Computed values

At the r2SCAN meta-GGA level, neutral V_In in Ca₄Au₅In (#123) (calculated in a cell of 40 atoms) shows a mean outward NN displacement Δr around the defect of -0.018 angstrom and a maximum atomic displacement in the host lattice of 0.200 angstrom.

At the r2SCAN meta-GGA level, cubic Laves phase ScNi₂ (remark: doubtful: the average over energy may be far from the value at the Fermi level itself, and can even change the other way) shows a N(E) within ~0.4 eV of E_F of 0.766 states/eV per atom.